Simulation summary

compound & case & functional & remark & result \\
\hline
V_O defect in amorphous In-Ga-Zn oxide, In/Ga/Zn = 2/1/2 & E$_{F}$ at the CBM, referenced to ½O$_{2}$ & DD-PBE0 & a learned potential made the glass; not checked against measurements & standard deviation over samples of the formation energy at the most stable site, charge +2 0.20 eV \\
interstitial H in amorphous In-Sn oxide (In:Sn = 9:1) & Fermi level at the conduction band minimum, against ½H2 & HSE06 (relaxed in HSE06) & a learned potential made the glass; not checked against measurements & standard deviation over samples of the formation energy at the most stable site, charge +1 0.19 eV; inter-sample SD of ΔE$_{f}$ at the energetically preferred site in the -1 charge state (only the hydride included in the -1 state) 0.18 eV \\
interstitial H in amorphous Sn-Zn oxide (Sn:Zn = 1:2) & Fermi level at the conduction band minimum, against ½H2 & DFT-r2SCAN & a learned potential made the glass; not checked against measurements & standard deviation over samples of the formation energy at the most stable site, charge +1 0.08 eV; inter-sample SD of ΔE$_{f}$ at the energetically preferred site in the -1 charge state (only the hydride included in the -1 state) 0.22 eV \\
hydrogen interstitial defect in a-In-W-O, In/W = 5/1 & E$_{F}$ at the CBM, referenced to ½H$_{2}$ & DFT-r2SCAN & a learned potential made the glass; not checked against measurements; single trapped electrons weren't searched, and may be lower in hybrids & standard deviation over samples of the formation energy at the most stable site, charge +1 0.13 eV; inter-sample SD of ΔE$_{f}$ at the energetically preferred site in the -1 charge state (only the hydride included in the -1 state) 0.09 eV \\